At the DFT-PBEsol level, RuAlBi2O6 in No. 148 shows an energy of formation of -1.59 eV/atom. According to rev-vdW-DF2, ordered WS0.5Se1.5 in No. 10 (remark: doubtful: it includes the strain energy of another functional's geometry) has an energy of formation of -0.64 eV/atom. At the DFT-PBE level, ordered CdSnAs0.5P1.5 in No. 5 shows an energy of formation of -0.12 eV/atom. At the MACE-MPA-0+D3(BJ) (machine-learned potential) level, HfIn2Sc4MgO12 in No. 5 shows an energy of formation of -3.00 eV/atom. At the DFT-PBE level, SbNbS4 in P2/m (remark: doubtful: it includes the strain energy of another functional's geometry) shows an energy of formation of -0.55 eV/atom. According to DFT (LDA), CrSi in P213 has an energy of formation of -0.33 eV/atom. As measured, it has a formation enthalpy of -53.3 kJ/mol (298 K, Knudsen effusion mass spectrometry). At the DFT-PBE level, Ir2WHfO8 in No. 47 (remark: doubtful: it includes the strain energy of another functional's geometry) shows an energy of formation of -1.65 eV/atom. According to MACE-MPA-0 (machine-learned potential), SrPbCuO3 in Imm2 has an energy of formation of -1.59 eV/atom.